First-principles data

formula	space group	method	remark	result
CaGaLaPd	F-43m	HSEsol	-	elastic stiffness coefficient c44 25.90 GPa; Voigt-Reuss-Hill Poisson ratio ν_VRH 0.357; longitudinal acoustic velocity (polycrystalline average) 3.735 km s⁻¹; polycrystalline transverse sound velocity 1.763 km s⁻¹; θD from the mean sound velocity 205.1 K
Ge2HfMo5	P-4m2	MACE-MPA-0 (machine-learned potential)	-	elastic stiffness coefficient c44 78.70 GPa; Voigt-Reuss-Hill Poisson ratio ν_VRH 0.326; longitudinal acoustic velocity (polycrystalline average) 6.033 km s⁻¹; polycrystalline transverse sound velocity 3.065 km s⁻¹; θD from the mean sound velocity 406.8 K
NbNi	P4/mmm	SOGGA11	-	elastic stiffness coefficient c44 92.21 GPa
MoRhCu2	P4/mmm	PET-MAD-S 1.6 (machine-learned potential)	doubtful: the cell is unstable against strain in DFT	elastic stiffness coefficient c44 63.67 GPa; Voigt-Reuss-Hill Poisson ratio ν_VRH 0.406
CuGaMgY	F-43m	PBEsol	-	elastic stiffness coefficient c44 48.97 GPa; directionally averaged bare plasma frequency 5.331 eV; ρ0λ averaged over transport directions 13.60 10⁻¹⁶ Ω m²; Voigt-Reuss-Hill Poisson ratio ν_VRH 0.283; longitudinal acoustic velocity (polycrystalline average) 4.729 km s⁻¹; polycrystalline transverse sound velocity 2.599 km s⁻¹
HfPtSi	P6_3mc	PET-OMat-S (machine-learned potential)	-	elastic stiffness coefficient c44 86.05 GPa; Voigt-Reuss-Hill Poisson ratio ν_VRH 0.312; longitudinal acoustic velocity (polycrystalline average) 4.455 km s⁻¹; polycrystalline transverse sound velocity 2.326 km s⁻¹; θD from the mean sound velocity 301.2 K
In2Rh	Fm-3m	r²SCAN	-	elastic stiffness coefficient c44 31.60 GPa; Voigt-Reuss-Hill Poisson ratio ν_VRH 0.366; longitudinal acoustic velocity (polycrystalline average) 4.132 km s⁻¹; polycrystalline transverse sound velocity 1.900 km s⁻¹; θD from the mean sound velocity 230.5 K
half-Heusler GeHfPt	-	LDA	-	elastic stiffness coefficient c44 86.24 GPa; Voigt-Reuss-Hill Poisson ratio ν_VRH 0.327; longitudinal acoustic velocity (polycrystalline average) 4.463 km s⁻¹; polycrystalline transverse sound velocity 2.262 km s⁻¹; θD from the mean sound velocity 285.2 K
LaO6PbSb	P312	MACE-MPA-0+D3(BJ) (machine-learned potential)	-	elastic stiffness coefficient c44 49.21 GPa; Voigt-Reuss-Hill Poisson ratio ν_VRH 0.328; longitudinal acoustic velocity (polycrystalline average) 4.998 km s⁻¹; polycrystalline transverse sound velocity 2.528 km s⁻¹; θD from the mean sound velocity 342.0 K
Al2BInSb4	P3m1	MACE-MPA-0 (machine-learned potential)	-	elastic stiffness coefficient c44 19.34 GPa; Voigt-Reuss-Hill Poisson ratio ν_VRH 0.317; theoretical Vickers hardness (Hv, empirical model) 3.367 GPa; longitudinal acoustic velocity (polycrystalline average) 4.136 km s⁻¹; polycrystalline transverse sound velocity 2.143 km s⁻¹; θD from the mean sound velocity 233.8 K
ordered Cd0.2Hg0.8Te	R3m	PET-MAD-S 1.6 (machine-learned potential)	-	elastic stiffness coefficient c44 7.12 GPa; Voigt-Reuss-Hill Poisson ratio ν_VRH 0.394; longitudinal acoustic velocity (polycrystalline average) 2.607 km s⁻¹; polycrystalline transverse sound velocity 1.091 km s⁻¹; θD from the mean sound velocity 111.8 K
PtZn3	P4/mmm	PET-OMat-S (machine-learned potential)	-	elastic stiffness coefficient c44 30.09 GPa; Voigt-Reuss-Hill Poisson ratio ν_VRH 0.397; longitudinal acoustic velocity (polycrystalline average) 3.344 km s⁻¹; polycrystalline transverse sound velocity 1.382 km s⁻¹; θD from the mean sound velocity 189.0 K
MoPt2Zn	P4/mmm	PET-OMat-S (machine-learned potential)	-	elastic stiffness coefficient c44 92.76 GPa; Voigt-Reuss-Hill Poisson ratio ν_VRH 0.315; longitudinal acoustic velocity (polycrystalline average) 4.587 km s⁻¹; polycrystalline transverse sound velocity 2.383 km s⁻¹; θD from the mean sound velocity 321.7 K
AgAuPdSn	I-4m2	PET-OMat-S (machine-learned potential)	doubtful: it relaxed to a cell whose proportions differ from the given one's by over 8%	elastic stiffness coefficient c44 38.28 GPa; Voigt-Reuss-Hill Poisson ratio ν_VRH 0.433; longitudinal acoustic velocity (polycrystalline average) 3.195 km s⁻¹; polycrystalline transverse sound velocity 1.096 km s⁻¹; θD from the mean sound velocity 140.6 K
AuCd2Hf	F-43m	HSE06	-	elastic stiffness coefficient c44 62.75 GPa; Voigt-Reuss-Hill Poisson ratio ν_VRH 0.371
ZrHfMo	P3m1	PET-OMAD-S (machine-learned potential)	-	elastic stiffness coefficient c44 51.48 GPa; Voigt-Reuss-Hill Poisson ratio ν_VRH 0.378; longitudinal acoustic velocity (polycrystalline average) 3.955 km s⁻¹; polycrystalline transverse sound velocity 1.755 km s⁻¹; θD from the mean sound velocity 220.9 K
ordered Sn0.5Ge0.5Se0.5Te0.5	R3m	PET-OMat-S (machine-learned potential)	-	elastic stiffness coefficient c44 20.22 GPa; Voigt-Reuss-Hill Poisson ratio ν_VRH 0.260; longitudinal acoustic velocity (polycrystalline average) 2.963 km s⁻¹; polycrystalline transverse sound velocity 1.688 km s⁻¹; θD from the mean sound velocity 182.9 K
AlZnZr2	I4/mmm	PET-MAD-S 1.6 (machine-learned potential)	-	elastic stiffness coefficient c44 86.87 GPa; Voigt-Reuss-Hill Poisson ratio ν_VRH 0.302; longitudinal acoustic velocity (polycrystalline average) 5.191 km s⁻¹; polycrystalline transverse sound velocity 2.767 km s⁻¹; θD from the mean sound velocity 346.5 K
TlAlPAs	P3m1	PBEsol	-	elastic stiffness coefficient c44 24.02 GPa; Voigt-Reuss-Hill Poisson ratio ν_VRH 0.296; longitudinal acoustic velocity (polycrystalline average) 4.254 km s⁻¹; polycrystalline transverse sound velocity 2.290 km s⁻¹; θD from the mean sound velocity 260.8 K
SrCuSi3	I4mm	MACE-MPA-0 (machine-learned potential)	-	elastic stiffness coefficient c44 51.38 GPa; Voigt-Reuss-Hill Poisson ratio ν_VRH 0.300; longitudinal acoustic velocity (polycrystalline average) 5.519 km s⁻¹; polycrystalline transverse sound velocity 2.948 km s⁻¹; θD from the mean sound velocity 372.3 K
AsIn4NP2	P-4m2	GFN1-xTB (tight binding)	-	elastic stiffness coefficient c44 23.31 GPa; Voigt-Reuss-Hill Poisson ratio ν_VRH 0.356; theoretical Vickers hardness (Hv, empirical model) 3.073 GPa; longitudinal acoustic velocity (polycrystalline average) 4.180 km s⁻¹; polycrystalline transverse sound velocity 1.974 km s⁻¹; θD from the mean sound velocity 228.5 K
CrF6Sb	R-3	PET-OMat-S (machine-learned potential)	doubtful: it relaxed to a cell whose proportions differ from the given one's by over 8%	elastic stiffness coefficient c44 24.14 GPa; Voigt-Reuss-Hill Poisson ratio ν_VRH 0.037; longitudinal acoustic velocity (polycrystalline average) 3.321 km s⁻¹; polycrystalline transverse sound velocity 2.303 km s⁻¹; θD from the mean sound velocity 290.6 K
Au8F6S	R-3	PET-MAD-S 1.6 (machine-learned potential)	-	elastic stiffness coefficient c44 12.38 GPa; Voigt-Reuss-Hill Poisson ratio ν_VRH 0.445; longitudinal acoustic velocity (polycrystalline average) 2.950 km s⁻¹; polycrystalline transverse sound velocity 0.931 km s⁻¹; θD from the mean sound velocity 124.2 K
BiLiNa2	P6_3/mmc	PET-MAD-S 1.6+D3(BJ) (machine-learned potential)	-	elastic stiffness coefficient c44 13.24 GPa; Voigt-Reuss-Hill Poisson ratio ν_VRH 0.175; longitudinal acoustic velocity (polycrystalline average) 3.322 km s⁻¹; polycrystalline transverse sound velocity 2.085 km s⁻¹; θD from the mean sound velocity 229.7 K
AgMg3Si2Y3	P-62m	PET-OMat-S (machine-learned potential)	-	elastic stiffness coefficient c44 60.30 GPa; Voigt-Reuss-Hill Poisson ratio ν_VRH 0.220; longitudinal acoustic velocity (polycrystalline average) 5.584 km s⁻¹; polycrystalline transverse sound velocity 3.347 km s⁻¹; θD from the mean sound velocity 393.5 K
InLaSrZn	F-43m	PBEsol	-	elastic stiffness coefficient c44 30.02 GPa; directionally averaged bare plasma frequency 2.498 eV; ρ0λ averaged over transport directions 31.21 10⁻¹⁶ Ω m²; Voigt-Reuss-Hill Poisson ratio ν_VRH 0.266; longitudinal acoustic velocity (polycrystalline average) 3.521 km s⁻¹; polycrystalline transverse sound velocity 1.989 km s⁻¹
Ta2CuAl3	R-3m	MACE-MPA-0 (machine-learned potential)	-	elastic stiffness coefficient c44 95.95 GPa; Voigt-Reuss-Hill Poisson ratio ν_VRH 0.261; longitudinal acoustic velocity (polycrystalline average) 5.809 km s⁻¹; polycrystalline transverse sound velocity 3.302 km s⁻¹; θD from the mean sound velocity 443.1 K
Hf4PdPt	P4/mmm	PET-MAD-S 1.6 (machine-learned potential)	-	elastic stiffness coefficient c44 71.01 GPa; Voigt-Reuss-Hill Poisson ratio ν_VRH 0.339; longitudinal acoustic velocity (polycrystalline average) 3.600 km s⁻¹; polycrystalline transverse sound velocity 1.776 km s⁻¹; θD from the mean sound velocity 221.5 K
AuInSn	F-43m	PBEsol	-	elastic stiffness coefficient c44 15.83 GPa; Voigt-Reuss-Hill Poisson ratio ν_VRH 0.396; longitudinal acoustic velocity (polycrystalline average) 3.128 km s⁻¹; polycrystalline transverse sound velocity 1.300 km s⁻¹; θD from the mean sound velocity 151.9 K
BaSr2SnN	P4/mmm	MACE-MPA-0 (machine-learned potential)	-	elastic stiffness coefficient c44 21.58 GPa; Voigt-Reuss-Hill Poisson ratio ν_VRH 0.210; longitudinal acoustic velocity (polycrystalline average) 3.661 km s⁻¹; polycrystalline transverse sound velocity 2.219 km s⁻¹; θD from the mean sound velocity 230.2 K
Bi2IrLiO6	R3	MACE-MPA-0 (machine-learned potential)	-	elastic stiffness coefficient c44 27.61 GPa; Voigt-Reuss-Hill Poisson ratio ν_VRH 0.219; longitudinal acoustic velocity (polycrystalline average) 2.901 km s⁻¹; polycrystalline transverse sound velocity 1.740 km s⁻¹; θD from the mean sound velocity 242.2 K
CdKLiTe2	P3m1	PET-MAD-S 1.6 (machine-learned potential)	-	elastic stiffness coefficient c44 11.20 GPa; Voigt-Reuss-Hill Poisson ratio ν_VRH 0.282; longitudinal acoustic velocity (polycrystalline average) 3.064 km s⁻¹; polycrystalline transverse sound velocity 1.689 km s⁻¹; θD from the mean sound velocity 176.9 K